amorphous In-Ga-O with In:Ga = 2:1, Ga atom (bonded to 5 O; 3.52 Å from the defect) at an O vacancy (charge 0; the missing O was bonded to 2 In and 2 Ga; nearest metals Ga at 1.6 Å, In at 2.1 Å, Ga at 2.2 Å, In at 2.4 Å and Ga at 3.4 Å) | DFT (r2SCAN) (remark: such values missed their lab check; a learned potential made the glass; the structure isn't a minimum in HSE06) | ⁷¹Ga quadrupole coupling constant (C_Q) -15.2 MHz | asymmetry parameter of the nuclear quadrupole interaction 0.26
Ge(100)-(2×1), with one SH and one H on each dimer, and every SH on the same side of the row, etch step (*Ge)2(*GeH)Ge(SH) + HF(g) → (*Ge)2GeF(SH) + *GeH2 (HF breaking the Ge-Ge dimer bond), at a site where one Ge atom starts bonded to S at 2.26, Ge at 2.45, Ge at 2.46, Ge at 2.50 Å, 1.28 nm² cell | HSE06-D3(BJ)//r2SCAN+rVV10 (remark: not checked against measurements) | reactant adsorption energy before reaction (negative means binding) -0.44 eV | reaction energy from the separated reactants to the product -0.24 eV
gaseous ZrCl3(NiPr2), name: trichloro(diisopropylamido)zirconium | ωB97M-V//ωB97X-D3(BJ) | N 2p contribution to the hole orbital after ionisation without geometry relaxation 61 % | C 2p contribution to the hole orbital after ionisation without geometry relaxation 15 % | Zr 4d contribution to the hole orbital after ionisation without geometry relaxation 10 % | Cl 3p contribution to the hole orbital after ionisation without geometry relaxation 6 % | r.m.s. radius of the orbital that loses an electron on vertical ionisation 1.8 Å
Q³ α-cristobalite SiO2(101) surface (4.9 SiOH nm⁻²), band of the O-H stretch of OH bonded to Zr (the highest in wavenumber of 3 such; one mode per cell) at the reacting site before the step Zr-O-H* + Hf(NMe2)4 → Zr-O-Hf(NMe2)3* + HNMe2 (earlier: ZrCl4 binds at O-H and loses Cl as HCl, then H2O replaces the grafted group's Cl with OH, releasing HCl (three times)), cell covering 1.6 square nanometres | r2SCAN+rVV10 (remark: such values missed their lab check in r2SCAN+rVV10) | harm. freq. 3917 cm-1 | Morse-estimated fundamental ν01 3731 cm-1 | ω_harm (D in place of H) 2856 cm-1
TaAs (tantalum arsenide) [I41md], unsupported (001) film with a thickness of 0.59 nm, made, 4-atomic-layer asymmetric slab, ordered N adsorption on the Ta-terminated top side at 8.4 × 10¹⁴ atoms/cm², 300 K, conduction along the low-conductance in-plane <100> axis | RPBE on rescaled r2SCAN geometries (remark: not checked against measurements) | ballistic-limit G/W (chemical potential shift Δμ = -0.2 eV) 4.49 G₀/nm | ballistic-limit G/W (chemical potential shift Δμ = -0.1 eV) 5.54 G₀/nm | ballistic-limit G/W (chemical potential shift Δμ = +0.1 eV) 3.58 G₀/nm | ballistic-limit G/W (chemical potential shift Δμ = +0.2 eV) 2.77 G₀/nm
splitting of H2* into 2 H* on Si-terminated TaSi2(10-12) with Si precoverage of 11.8 per nm², 1.53 nm² of surface per periodic cell | RPBE//rev-vdW-DF2 | activation barrier relative to the adsorbed reactant 0.70 eV | reverse activation energy relative to the separately adsorbed products 1.76 eV | apparent activation energy relative to the gas-phase reactant 0.74 eV
amorphous phase of In-Ga-Zn-O with 5:1:6 cation stoichiometry, Zn atom (with a share of the trapped electrons; neighbours O at 1.94, 1.95 and 2.03 Å; nearest metal In at 2.50 Å; 3.86 Å from the defect) at an O vacancy holding one H (charge -1; as H on metal; the missing O was bonded to 3 In and 1 Zn; nearest metals Zn at 1.7 Å, In at 1.9 Å, In at 2.7 Å, Zn at 3.1 Å and In at 3.2 Å) | HSE06 on r2SCAN geometries (remark: such values missed their lab check; a learned potential made the glass; metals trap two of the electrons, and in HSE06 such forms are almost never as stable as charge +1) | ⁶⁷Zn NMR quadrupolar coupling parameter C_Q 10.6 MHz | asymmetry parameter of the nuclear quadrupole interaction 0.87
alpha-aluminum oxide, C on the Al site complexed with C on the Al site, charge +3, spin 1/2, about C1 symmetry, nucleus: Al with 6 O at 1.83 to 2.00 Å, 1.89 Å from the atom with the most spin | DD-PBE0 on HSE06 geometries (remark: the isotropic part lacks core polarization) | a_iso(²⁷Al) -24.2 MHz | b(²⁷Al) = (A∥ − A_iso)/2 1.12 MHz
reaction AlH(iPr-amd)* → Al(iPr-amd)* + H* on Al-terminated NiAl(100), iPr-amd: N,N'-diisopropylacetamidinate | rev-vdW-DF2 (remark: this method puts whole depositions too far uphill) | reaction energy relative to isolated adsorbed species, without coadsorbate interactions 0.04 eV
MoC (molybdenum monocarbide) [P-6m2], Au on the Mo site, Δμi ≤ 0 and vacancy E_f ≥ 0 as the only bounds on the rich limits, no limits from other compounds | optB86b-vdW on r2SCAN geometries (remark: not checked against measurements) | dissolution energy of Au from bulk Au (Mo-rich) 4.85 eV | dissolution energy of Au from bulk Au (C-rich) 4.40 eV
the reaction HF* + O* → OH* + F* on Rh(100) | harmonic transition-state theory on rev-vdW-DF2 (remark: this method missed its lab check on barriers; a lower minimum lies just before the saddle; the saddle is mainly another motion than the bond's breaking) | lg(kf/s⁻¹) at 200 °C, site-normalised, unit coverages 11.2 | lg(kf/s⁻¹) at 300 °C, site-normalised, unit coverages 11.1 | lg(kf/s⁻¹) at 400 °C, site-normalised, unit coverages 11.0
diffusion of the pair of substitutional Ti and a vacancy on Al sites along the Σ3 (112)[1-10] symmetric tilt grain boundary in L12 Al3Sc | DFT (r2SCAN) (remark: not checked against measurements) | migration barrier along [1-10] 2.48 eV | migration barrier along [11-1] 2.31 eV
freestanding (-111)-oriented monoclinic ZrO2 (P21/c) thin film with a thickness of 6 cation layers, H2O-covered faces (2 per face), doped with 2 Al on Zr sites and 1 O vacancy per 44 Å² cell, dopants one cation layer below the surface | r2SCAN+rVV10 (remark: not checked against measurements) | mean change on doping in the bond vectors of cation layer 1, counted from the face near the dopants 0.55 Å | mean change on doping in the bond vectors of cation layer 2, counted from the face near the dopants 0.64 Å | mean change on doping in the bond vectors of cation layer 3, counted from the face near the dopants 0.27 Å | mean change on doping in the bond vectors of cation layer 4, counted from the face near the dopants 0.13 Å | mean change on doping in the bond vectors of cation layer 5, counted from the face near the dopants 0.07 Å | mean change on doping in the bond vectors of cation layer 6, counted from the face near the dopants 0.05 Å
CH3CH2O on the (0001) surface of ruthenium precovered with 2.9 CH2CHCH2 species per nm², 1.02 nm² of surface per periodic cell | rev-vdW-DF2 | net charge of the adsorbed species by Bader analysis -0.52 e | work function shift upon adsorption -0.27 eV | wavenumber of the stiffest harmonic adsorbate mode 3012 cm-1
monoclinic HfO2 [P21/c], Sc on Hf's site next to Ti on Hf's site, charge -1 | DFT (r2SCAN) (remark: such values missed their lab check, which had only other elements) | ΔEB(Hf 4f) w.r.t. perfect bulk (initial-state approx., 1 atom, 3.1 Å from defect center) -0.15 eV
CaMgSi2O6 in the amorphous state, reaction Ca-O + HF → Ca-F + H-O of one molecule with one Ca-O bond, one representative 2.43 Å Ca–O bond, attacked Ca bonded to 7 O, leaving O bonded to 1 Si and 3 Ca at 105°, 110° and 117° to the bond, molecule beside it, before reaction | r2SCAN+rVV10 (remark: a learned potential made the glass; other bonds change too) | atoms-in-molecules (AIM) charge on the Ca undergoing attack 1.64 e | Bader charge on the leaving O atom -1.60 e | Bader charge of the fluorine from the molecule -0.81 e | q_Bader(transferred H) 0.68 e
zinc cluster (n = 5) on a bare RuAl(110) substrate, no reaction with the surface | DFT (PBEsol) (remark: the same calculation in r2SCAN+rVV10 missed its lab check) | relative energy of the upright or heaped isomer with respect to the flat-lying isomer 1.33 eV
reactant complex of the gas-phase abstraction Mo((CH3)3CN)2(N(CH3)2)2 + OH → Mo((CH3)3CN)2(CH3NCH2)(N(CH3)2) + H2O, spin multiplicity 2 | PBE0-D3(BJ)//ωB97X-D3(BJ) (remark: not checked against measurements) | H − H(separated reactants) at 298 K -149.7 kJ mol⁻¹
single Pd-for-Ni substitution in the top atomic plane of a ferromagnetic Ni(111) slab | r2SCAN+rVV10 on rescaled rev-vdW-DF2 geometries (remark: the same calculation in rev-vdW-DF2 missed its lab check on pure metals) | substitution energy ΔE_sub (Pd source: solid Pd, Ni sink: bulk ferromagnetic Ni) -0.26 eV | segregation energy ΔE_seg referenced to a like site 4.0 Å beneath the surface (negative values favour this site) -0.53 eV
amorphous In-Zn-O with In:Zn = 1:5, O atom (bonded to 1 In and 3 Zn at 1.93 to 2.23 Å), defect-free, melt-quenched sample 6 | r2SCAN with semicore states (remark: such values missed their lab check; a learned potential made the glass) | ¹⁷O C_Q -1.82 MHz
amorphous phase of In-Ga-Zn-O with 3:2:1 cation stoichiometry, O atom (bonded to 2 In, 1 Ga and 1 Zn; 2.89 Å from the defect) at an O vacancy (charge +2; the missing O was bonded to 3 In and 1 Zn; nearest metals In at 2.3 Å, In at 2.3 Å, Zn at 2.5 Å, In at 2.5 Å and Ga at 3.4 Å) | HSE06 on r2SCAN geometries (remark: such values missed their lab check; a learned potential made the glass; includes a lasting rearrangement of the glass) | ¹⁷O C_Q 2.99 MHz
amorphous Ga-Zn-O with Ga:Zn = 1:5, O atom (bonded to 4 Zn; 2.89 Å from the defect) at an O vacancy holding two H (charge 0; as two H on metals; the missing O was bonded to 2 Ga and 1 Zn; nearest metals Ga at 1.8 Å, Zn at 2.0 Å, Ga at 2.8 Å, Zn at 3.2 Å and Zn at 3.3 Å) | LAK on r2SCAN geometries (remark: such values missed their lab check; a learned potential made the glass; includes a lasting rearrangement of the glass; the sign means little, as η is near 1) | ¹⁷O C_Q 1.11 MHz
Si2H6 adsorbed on Si-terminated Mo3Si(110) precovered with 3.7 N(CH3)2 per nm², 1.35 nm² cell | rev-vdW-DF2 (remark: this method missed its lab check on clean surfaces; the layer rearranges into a higher form than its reference, and a lower one may exist; an adsorbate has partly split; an adsorbed state may be short-lived; the search may have missed a lower arrangement of the layer) | binding energy to the surface (negative if bound) -1.46 eV | coverage-induced change in adsorption energy from the clean surface (positive if weaker) 0.26 eV
Al_Ga defect near the interface between amorphous Al2O3 and the amorphous InGaZnO4 beneath it, 0.3 Å into the amorphous InGaZnO4 from interface 2, at a site bonded to 5 O, Fermi level at the VBM of amorphous InGaZnO4, against fcc Al and α-Ga | HISS (remark: one site in one model; not converged with the cell's size; a hybrid's energy for a metal is a doubtful reference; not checked against measurements) | ΔHf (q = +2) -7.05 eV